At the r²SCAN+rVV10 level, Hg₆InAs₃Se₁₂ (R3m) shows a net magnetization of 0.00 μ_B/atom.

According to DFT-HSE06, NaCd26Se26At (F-43m) has a cell volume per atom of 29.5 Å^3/atom.

At the DFT-r2SCAN level, Zr4Sb5 (P63/mcm) shows a net magnetization of 0.00 μ_B/atom.

At the DFT-r2SCAN level, AcFe₉Si₄ (P6₃/mmc) shows an E_f of -0.27 eV per atom.

According to DFT-r2SCAN, a (10-1)-oriented surface of Hf₅TiC₆ (C2/m) has a surface energy per unit area of 1.83 J m-2.

At the DFT-r2SCAN level, a (151)-oriented surface of CuAl₃PN₅ (C222₁) (remark: may be polar) shows a surface energy per unit area of 2.62 J m-2.

At the DFT-r2SCAN level, NaGdGe₃₈Se₈S₃₂ (P1) shows a modulus of rigidity (G) of 11 GPa and a Young's modulus of elasticity of 29 GPa.

At the DFT-r2SCAN level, the (110) surface of CoMnN2 (I-42d) (slab: large) shows a ΔE_H* (r2SCAN) of -0.91 eV, a ΔE_S* (r2SCAN) of -0.80 eV and an E_ads(H) − E_ads(S) (r2SCAN) of -0.11 eV.

At the r²SCAN+rVV10 level, GdYBi22As8Te24 (P1) shows a cell volume per atom of 33.2 Å^3/atom.

At the r²SCAN+U+rVV10 level, CaPbBi₂Mn₄Al₂O₁₆ (P1) shows a maximum magnetic moment on an individual atom of 2.59 μB, a magnetization of 0.00 T and an energy of the lowest non-ferromagnetic order relative to the ferromagnetic state of -2 meV per magnetic atom.

At the DFT-r2SCAN level, Zr4C3S (P63/mmc) shows a density ρ of 6.27 g/cm3, an energy above the lowest-energy combination of other phases of 12 meV/atom, a cohesive energy per atom of 7.34 eV per atom and a Fermi-level density of states of 0.23 per eV per atom.

At the r²SCAN+rVV10 level, scandium orthovanadate (Pnma) shows an E_f of -3.16 eV per atom.

According to r²SCAN+rVV10, CsTiTe₂ (R-3m) has an E_f of -1.03 eV per atom.

At the RPBE level, the (001) surface of Ta7Ni18Pd3 (P21/m) shows an E_ads(C) from RPBE of 3.57 eV, an E_ads(O) from RPBE of -0.57 eV and a DFT-RPBE ΔΔE_ads(C − O) of 4.14 eV.

According to DFT-r2SCAN, calcium boride (Pm-3m) has a density ρ of 2.46 g/cm3, an energy above the lowest-energy combination of other phases of -143 meV/atom, a cohesive energy per atom of 6.06 eV per atom and a Fermi-level density of states of 0.02 per eV per atom. Experiment gives CaB6 (Pm-3m) a density of 2.49 g/cm³ (298 K).

At the r²SCAN+U level, Sc₃TiO₆ (Ia-3) shows a computed bandgap energy of 1.85 eV.

At the DFT-r2SCAN level, the (011) surface of Yb2NiZnSn2 (Pmc21) (remark: on the Yb2NiSn side of (011), with the saddle 0.28 eV below the gas) shows a DFT-r2SCAN reaction barrier for NH₃ dissociation starting from the free molecule and clean surface of 0.00 eV.

At the r²SCAN+rVV10 level, aluminium arsenate (P2₁/c) shows a splitting between the lowest and next conduction bands at the conduction band minimum of 2.78 eV, a smallest energy separation to the next band among states near the valence band maximum of 0.54 eV, a hole effective mass in the lightest direction of 1.14 mₑ, a mh* along the heaviest direction of 1.96 mₑ, a splitting between the spin-up and spin-down valence band maxima of 0.00 eV and a VB1–VB2 splitting at the VBM of 0.63 eV.

According to DFT-r2SCAN, Mg₂₄Pt₁₆Zn₉ (R3m) has an E_f of -0.69 eV per atom.

At the DFT-r2SCAN level, GeSb(PO₄)₃ (R-3) shows an E_f of -2.09 eV per atom.

According to HSE06+D3, HgCd₃Ge₂S₈ (P-4) has an E_f of -0.53 eV per atom.

At the r²SCAN+rVV10 level, Rb₂CuVSe₄ (Fddd) shows a modulus of rigidity (G) of 10 GPa and a Young's modulus of elasticity of 26 GPa.

According to DFT-r2SCAN, VFeBi (F-43m) has an E_f of 0.24 eV per atom.

According to r²SCAN+D4, CuRhTe₂ (P-3m1) (treated as non-magnetic) has an E_f of -0.16 eV per atom.